Compound & Space group & Functional & Bulk modulus [GPa] \\
\hline
Na7Ti16O32 & I-42m & DFT-r2SCAN & 143 \\
Fe5Pt4 & I4/mmm & DFT-r2SCAN & 208 \\
LaPdCu & P-6m2 & DFT-r2SCAN & 82 \\
Zr2Ti2Co2Al5 & P2/m & DFT-r2SCAN & 117 \\
LaGaTe2 & Cmcm & r²SCAN+rVV10 & 49 \\
Ni2Mn3O8 & P6_3mc & r²SCAN+U & 170 \\
TmNi2Si2 & I4/mmm & DFT-r2SCAN & 152 \\
Ta4SiTe4 & Pbam & DFT-r2SCAN & 21 \\
BaInP & Pnma & DFT-r2SCAN & 30 \\
ZnC2O4 & P21/c & r²SCAN+rVV10 & 63 \\
Zr9O2N4 & P-3c1 & DFT-r2SCAN & 199 \\
Sb3SeS3 & P-1 & r²SCAN+D4 & 14 \\
Cr3Al2B2 & Cmmm & DFT-r2SCAN & 160 \\
In4As3P & I-42m & r²SCAN+rVV10 & 63 \\
Sc6Rh7Al16 & Fm-3m & r²SCAN+rVV10 & 141 \\
GaTi6N4 & Cmcm & DFT-r2SCAN & 214 \\